amorphous InGaZnO4 surface at a coverage of 6.9 OH per nm², Sn atom (in C4H12N2Sn; bonded to 2 N, and to 2 O of the surface) of the adsorbed product of the step O-H* + O-Sn(NMe2)3* → (O)2Sn(NMe2)2* + HNMe2 (earlier: Sn(NMe2)4 binds at O-H and loses NMe2 as HNMe2), coverage 0.86 × 10¹⁴ cm⁻² | r2SCAN+rVV10 (remark: one small patch, and a learned potential made the glass; the surface is metastable, as it has a lower form; the product may have lower forms) | min. Sn-N bond distance 2.02 Å | longest Sn-N bond distance 2.03 Å | minimum Sn–O bond distance to the substrate 2.01 Å | max. Sn-O bond length (adsorbate-substrate) 2.05 Å | Δz above the uppermost heavy atom of the adsorbate-free surface 1.1 Å